Within vdW-DF2, TaBS in R-3m, no. 166 (lattice parameters set to TaBSe values) is found to have a near-Fermi-level density of states (DOS, window half-width ≈ 0.2 eV) of 0.160 states/eV per atom.
Within HSE, WTiSi₃C₅ in P3m1, no. 156 (-2.4% uniaxial deformation along [11-20]) (remark: doubtful: the cells may differ in a second way, such as a distortion that only some of them made, so their differences needn't come from the stated change) is found to have a near-Fermi-level density of states (DOS, window half-width ≈ 0.2 eV) of 0.133 states/eV per atom, an E(ε) − E(0) of 2.633 meV atom⁻¹ and a uniaxial stress σ (positive in tension) of -7.410 GPa.
Within AM05, AlCu in P6/mmm, no. 191 (-2.4% uniaxial deformation along [1-100]) is found to have a near-Fermi-level density of states (DOS, window half-width ≈ 0.2 eV) of 0.301 states/eV per atom, an E(ε) − E(0) of 3.415 meV atom⁻¹ and a uniaxial stress σ (positive in tension) of -3.264 GPa.
Within BEEF-vdW, W₂IrNi in Pmm2, no. 25 (+3% [100] uniaxial strain, lateral dimensions fixed) is found to have a near-Fermi-level density of states (DOS, window half-width ≈ 0.2 eV) of 0.692 states/eV per atom, a Fermi-surface average of vF of 4.000 10⁵ m/s, an E(ε) − E(0) of 19.38 meV atom⁻¹ and a uniaxial stress σ (positive in tension) of 13.92 GPa.
Mg₆LaSc in P4/mmm, no. 123 was studied in LDA+SOC, where its near-Fermi-level density of states (DOS, window half-width ≈ 0.2 eV) equals 0.606 states/eV per atom.
Within HSEsol, ordered PbGe₀.₅Sn₀.₅ in Pmm2, no. 25 is found to have a near-Fermi-level density of states (DOS, window half-width ≈ 0.2 eV) of 0.183 states/eV per atom.
Within GGA-PBEsol, FeGa in Pm-3m, no. 221 is found to have a near-Fermi-level density of states (DOS, window half-width ≈ 0.2 eV) of 1.159 states/eV per atom, a Fermi-surface average of vF of 2.798 10⁵ m/s, a spin polarization around the Fermi energy of -72.97 % and a maximum spin magnetic moment on a single atom of 0.715 μ_B.
NbVCN in P-6m2, no. 187 was studied in r²SCAN, where its near-Fermi-level density of states (DOS, window half-width ≈ 0.2 eV) equals 0.471 states/eV per atom, its spin polarization around the Fermi energy equals 17.87 % and its maximum spin magnetic moment on a single atom equals 0.703 μ_B.
Within GGA-PBEsol, Rh₃Ir in Pm-3m, no. 221 (+1.5% uniaxial deformation along [001]) is found to have a near-Fermi-level density of states (DOS, window half-width ≈ 0.2 eV) of 1.248 states/eV per atom, a Fermi-surface average of vF of 5.135 10⁵ m/s, an E(ε) − E(0) of 3.636 meV atom⁻¹ and a uniaxial stress σ (positive in tension) of 5.653 GPa.
Within TM, Ti₂CuAg₃ in P-6m2, no. 187 is found to have a near-Fermi-level density of states (DOS, window half-width ≈ 0.2 eV) of 0.752 states/eV per atom.
Ti3NbPd2 in P4/mmm was studied in optB86b-vdW, where its near-Fermi-level density of states (DOS, window half-width ≈ 0.2 eV) equals 1.249 states/eV per atom.
YSc₂InN in P4/mmm, no. 123 (+1.5% [110] uniaxial strain, lateral dimensions fixed) was studied in DFT-LDA, where its near-Fermi-level density of states (DOS, window half-width ≈ 0.2 eV) equals 0.443 states/eV per atom, its E(ε) − E(0) equals 2.991 meV atom⁻¹ and its uniaxial stress σ (positive in tension) equals 3.546 GPa.
Within rVV10, TiSTe in C2/m is found to have a near-Fermi-level density of states (DOS, window half-width ≈ 0.2 eV) of 0.350 states/eV per atom.
Within TASK, CdRuPdIn in F-43m, no. 216 (lattice parameters set to MgRuPdIn values) is found to have a near-Fermi-level density of states (DOS, window half-width ≈ 0.2 eV) of 0.383 states/eV per atom and a Fermi-surface average of vF of 5.693 10⁵ m/s.
Within GGA-PBEsol, Ca2InSn in P4/mmm is found to have a near-Fermi-level density of states (DOS, window half-width ≈ 0.2 eV) of 0.367 states/eV per atom, a Hill shear modulus of 26.18 GPa, a polycrystalline Young's modulus (Hill) of 64.33 GPa, an elastic modulus C11 of 67.83 GPa, an elastic modulus C12 of 8.82 GPa and an elastic modulus C13 of 35.66 GPa.
YTi₂InC in P4/mmm, no. 123 (lattice parameters set to ScTi₂InC values) was studied in rev-vdW-DF2, where its near-Fermi-level density of states (DOS, window half-width ≈ 0.2 eV) equals 0.676 states/eV per atom.
Within HSE, BaPt₂As in I-42d, no. 122 (-3% [110] uniaxial strain, lateral dimensions fixed) is found to have a near-Fermi-level density of states (DOS, window half-width ≈ 0.2 eV) of 0.189 states/eV per atom and a uniaxial stress σ (positive in tension) of -2.579 GPa.
Within r²SCAN+SOC, SrAg2GaGe in Imm2 is found to have a near-Fermi-level density of states (DOS, window half-width ≈ 0.2 eV) of 0.355 states/eV per atom.
Nb3Ru4Cu in I4/mmm was studied in GGA-PBEsol, where its near-Fermi-level density of states (DOS, window half-width ≈ 0.2 eV) equals 0.349 states/eV per atom.
Within WC, CdCu2Zn4 in I4/mmm is found to have a near-Fermi-level density of states (DOS, window half-width ≈ 0.2 eV) of 0.294 states/eV per atom.
Within r²SCAN+D3(BJ), beta1-Cu₃Al in Fm-3m, no. 225 (-1.5% uniaxial deformation along [111]) is found to have a near-Fermi-level density of states (DOS, window half-width ≈ 0.2 eV) of 0.250 states/eV per atom, a Fermi-surface average of vF of 12.27 10⁵ m/s, an E(ε) − E(0) of 2.709 meV atom⁻¹ and a uniaxial stress σ (positive in tension) of -5.123 GPa.
Within HSE, Ag2Te2Se in C2/m (+1.2% shear strain between [100] and [010]) is found to have a near-Fermi-level density of states (DOS, window half-width ≈ 0.2 eV) of 0.358 states/eV per atom, an E(ε) − E(0) of 0.070 meV atom⁻¹ and a τ of 0.076 GPa.
Within rSCAN, RhRu₂Al₃ in P4/mmm, no. 123 is found to have a near-Fermi-level density of states (DOS, window half-width ≈ 0.2 eV) of 0.569 states/eV per atom.
Within HSE12s, SrNiSi in P4/nmm, no. 129 is found to have a near-Fermi-level density of states (DOS, window half-width ≈ 0.2 eV) of 0.591 states/eV per atom.